Calculated properties

[DFT-r2SCAN] GeO5ScY (C2/c) (remark: has imaginary modes): phonon ω_min (imaginary modes negative) = -65 cm^-1, phonon cut-off frequency ν_max = 829 cm^-1, highest longitudinal-optic mode frequency at the Brillouin zone centre = 823 cm^-1
[DFT-r2SCAN] SrHfO3 (Imma) (remark: has imaginary modes): phonon ω_min (imaginary modes negative) = -64 cm^-1, phonon cut-off frequency ν_max = 823 cm^-1
[r2SCAN+rVV10] BiS2Sc (P2/c) (remark: has imaginary modes): phonon ω_min (imaginary modes negative) = -36 cm^-1, phonon cut-off frequency ν_max = 383 cm^-1
[r2SCAN+U] Ca2Fe2O5 (Pbam) (remark: has imaginary modes): phonon ω_min (imaginary modes negative) = -82 cm^-1, phonon cut-off frequency ν_max = 718 cm^-1